crystal  space group  case  theory  result
BiInSb2O8  I-4, no. 82  -  mBJ  CBM effective mass 1.51 mₑ
MgHCl  P63/mmc, no. 194  +2.25% biaxial (11-20) strain at constant perpendicular cell length  B3LYP  computed direct band gap 4.555 eV